With B3LYP-D4/C-PCM, we obtain for intermediate 2 of the Si(NH₂)₂F-NH₂ + H₃PO₄ reaction (Si–N cleavage, aqueous, silicon nitride cluster model) (3 further explicit waters, etchant at 1 mol/L, associative path; at this point: adduct) a length of the Si–N bond to the leaving group of 1.924 Å, a new Si–O bond length of 1.655 Å and a bond angle between the newly attached and departing groups of 91 degrees.
Calculations on Mg-Ta co-doped wurtzite AlN with 25% Mg and 12.5% Ta on the cation sites ((0001) film at 0% biaxial strain, one quasi-random Al30Mg12Ta6N48 cell) with GGA-PBEsol (remark: not checked against measurements) yield a v_L along c at constant D of 7.63 km/s.
With RPBE//rev-vdW-DF2, we obtain for the reaction H2* + Cl* → HCl* + H* on Si-terminated C49-TiSi2(021) (axes a < c < b) an E_TS − E_IS, with the reactants adsorbed separately as the initial state of 1.49 eV.
Calculations on tricarbonyl(trimethylenemethane)ruthenium adsorbed on a full inhibitor layer of benzotriazole (bound by benzotriazole + OH* → C6H4N3* + H2O; 2.1 per nm²), less one molecule per cell, on amorphous SiO₂ with 4.1 OH/nm² (1.45 nm² cell) with r2SCAN+rVV10 (remark: not checked against measurements; one patch of a glass that a learned potential made; the reference layer relaxed to a lower form; the slab has a lower form) yield an E_ads of the molecule (negative = bound) of -0.73 eV.
Calculations on a Cl atom (in Cl2MoO2; bonded to Mo, and to Al of the surface) of reacted MoO2Cl2 (split into ClMo (on Al), 2 × O (on Al) and Cl (on Al)) on adsorbate-free Al(111) (coverage 0.91 per nm²) with RPBE ΔSCF on r2SCAN+rVV10 geometries (remark: not checked against measurements; other products may be lower) yield a Cl 2p3/2 binding energy shift relative to Cl bonded to Mo in gas-phase MoO₂Cl₂ (work function of the adsorbate-free surface added) of -3.60 eV.
With r²SCAN, we obtain for monoclinic HfO₂ (P21/c) with uncompensated O vacancies on 3.12% of O sites (clamped to the polar phase's (111) plane at +2% biaxial strain, in its own lowest orientation, Hf32O62 cell) (remark: not checked against measurements) a smallest pseudocubic lattice constant of 4.935 Å, an intermediate pseudocubic lattice parameter of 5.109 Å and a pseudocubic long-axis length of 5.306 Å.
With HSE06 (partly with r2SCAN force constants) + T-matrix and Boltzmann transport, we obtain for a vacancy on the O sublattice of indium gallium zinc oxide (space group R3m) (ordered model, (1 Zn + 3 In)-coordinated O site, neutral, 1e20 defects/cm³, averaged over directions) (remark: the same calculation in r2SCAN missed its lab check; the real, disordered material conducts heat much less well; a lower structure may have been missed; this charge state may not be the stable one) a k_L (T = 200 K) of 27.2 W/(m·K), a k_L (T = 400 K) of 13.3 W/(m·K) and a k_L (T = 600 K) of 8.98 W/(m·K).
With HSE06 on r2SCAN+rVV10 geometries, we obtain for an isolated slab with 8 metal-atom layers built from bulk P21/c HfO₂ in the (110) orientation (bare) (remark: this method missed its lab check; the k-mesh can miss a band edge) an ionization energy from the bulk VBM averaged over both surfaces of 6.86 eV.